DFT results

Within SevenNet-l3i5 (machine-learned potential), PtPdSi in P-62m (biaxially strained by -0.5% in the (0001) plane) is found to have an energy relative to the unstrained cell of 0.405 meV/atom and a mean in-plane stress, positive in tension of -0.880 GPa.